Compound, Theory, "d_min(Ti–N), adsorbate Ti to surface N [Å]", Nearest-neighbour distance from adsorbate Ti to surface Ti [Å], "d_min(C–Ti), adsorbate C to surface Ti [Å]", "d_min(Cl–Ti), adsorbate Cl to surface Ti [Å]", "r_max(Ti–C), adsorbate-internal bonds [Å]", Length of the longest C-C bond within the adsorbed species [Å]
TiCpCl adsorbed on N/Ti-terminated TiN(100), rev-vdW-DF2, 1.95, 2.96, 2.66, 2.56, 2.41, 1.44